Crystal	Space group	Case	Functional	Remark	⁶⁹Ga quadrupole coupling constant [MHz]	∫(ρ↑ − ρ↓) dV over the atom's Voronoi cell [electrons]
wurtzite gallium nitride	P6_3mc	O interstitial defect (O_i), charge -1, spin 1/2, about Cs symmetry, nucleus: Ga with 4 N at 1.95 to 1.99 Å, 4.31 Å from the atom with the most spin, mean of 2 alike	PBEsol on HSE06 geometries	this charge is never the stable one	12.1	0.003
beta-Ga2O3	C2/m	Mg on Ga's site next to interstitial H, charge +1, spin 1/2, on the Ga site with 6 O at a mean 2.00 Å, about C1 symmetry, nucleus: Ga with 4 O at 1.80 to 1.92 Å, 1.92 Å from the atom with the most spin	PBEsol on HSE06 geometries	-	24.2	-0.003
InGaZnO4 (IGZO)	P2/m	substitutional Pt impurity at the Ga site (Pt_Ga), Ga and Zn ordered in rows, charge 0, spin 1/2, about Cs symmetry, nucleus: Ga with 5 O at 1.88 to 2.14 Å, 5.46 Å from the atom with the most spin	r2SCAN on HSE06 geometries	-	6.73	0.001